compound & case & method & remark & segregation energy from the film's middle (negative if favorable) [eV per Be] \\
\hline
m-HfO$_{2}$ (001) slab in vacuum (P21/c, 6 cation layers) & 2×1 cell, bare, doped with 1 Be for Hf and 1 O vacancy per 53 Å² cell, dopants in the outermost cation layer & r²SCAN on r²SCAN+rVV10 geometries & the same calculation in r2SCAN+rVV10 missed its lab check; the doped film is only metastable with the dopants in the middle & -2.329 \\